We ran GGA-PBEsol on NaAlGe(100) surface [No. 129] (4.2 Å slab) and found that its surface energy σ is 0.65 J m-2.

We ran r²SCAN on the (001) surface of CoWP [Pnma] (10.0 Å film) (remark: doubtful: it includes the strain energy of another functional's geometry) and found that its surface energy σ is 2.53 J m-2.

We ran GGA-PBE on the (101) surface of L10 FePt [P4/mmm] (13.1 Å film) and found that its net magnetization is 1.67 μB per atom.

We ran PBE+D3(BJ) on WSTe [No. 186] and found that its cell volume per atom is 20.3 A^3/atom.

We ran GGA-PBE on ordered Ta0.8Nb0.2C [No. 166] and found that its near-Fermi-level density of states (DOS, window half-width ≈ 0.4 eV) is 0.322 states/eV per atom.

When HfTiN [Pmn21] is calculated with PET-OMat-S (machine-learned potential), the lowest zone-center optical phonon frequency (negative if imaginary) is 71.41 cm^-1.

We ran LDA (VWN) on hcp magnesium metal(10-10) surface [No. 194] (5.5 Å slab) (remark: doubtful: it includes the strain energy of another functional's geometry) and found that its surface energy σ is 0.69 J m-2. Experiment gives Mg (P63/mmc) a mean surface energy of 0.79 J/m².

We ran PET-OMAD-S (machine-learned potential) on In3P2As [No. 44] and found that its cell volume per atom is 26.3 A^3/atom.

When Ruddlesden-Popper Ba2ZrO4(001) surface (6.7 Å slab) is calculated with HSE06@PBE, the CBM depth below vacuum is 0.95 eV.

When a neutral vacant Si site in ordered Si0.125Ge0.875 [No. 8] (32-atom simulation cell) is calculated with GFN1-xTB (tight binding), the near-Fermi-level density of states (DOS, window half-width ≈ 0.4 eV) is 0.252 states/eV per atom.

When ordered Si1.5Ge0.5C [No. 119] is calculated with GGA-PBEsol, the lowest zone-center optical phonon frequency (negative if imaginary) is 113.8 cm^-1.

We ran GGA-PBEsol on a neutral Nb-on-Ti antisite defect in TiNbCo4 [No. 216] (24-atom simulation cell) (remark: doubtful) and found that its M_tot per cell is 5.466 μB.

When PtCu5(010) surface [No. 65] (10.8 Å slab) is calculated with r²SCAN (remark: doubtful: the k-mesh, or the interpolation on it, may be too coarse), the near-Fermi-level density of states (DOS, window half-width ≈ 0.2 eV) is 0.351 states/eV per atom.

When Mn substituting for Fe (13-fold site) in triiron carbide [No. 62] (sublattice concentration 1/24) is calculated with GGA-PBEsol, the near-Fermi-level density of states (DOS, window half-width ≈ 0.4 eV) is 1.023 states/eV per atom, the spin polarisation in the vicinity of the Fermi level is -0.96 %, the M_tot per cell is 35.97 μB and the largest on-site spin moment is 1.740 μB.

When ordered Cd0.75Zn0.25Te0.5Se0.5 [No. 38] is calculated with PET-OMAD-S+D3(BJ) (machine-learned potential), the cell volume per atom is 28.5 A^3/atom.

When Mo2Ni3P [No. 194] is calculated with GGA-PBEsol, the calculated band gap is 0.00 eV.